Calculated properties

Formula	Space group	Method	Result
Mg(NH3)2Cl2	Imma	GW (G0W0@r2SCAN)	calculated minimum vertical gap between the valence and conduction bands 8.30 eV; quasi-particle pole strength at the valence band top 0.82; quasi-particle pole strength at the conduction band bottom 0.87
Ta2Nb5Al	I4/mmm	DFT (r2SCAN)	calculated band gap 0.00 eV